Q: What does r2SCAN give for HfAuZn2 (P4/mmm)?
A: The closest Hf–Au contact distance is 2.84 Å and the minimum Zn–Zn interatomic distance is 2.84 Å.

Task: estimate the r2SCAN result for tantalum dihydride (TaH₂) (Fm-3m, #225).
Answer: total DOS at the Fermi energy calculated with SOC 0.35 per eV per atom and atomization energy per atom with SOC 4.17 eV atom⁻¹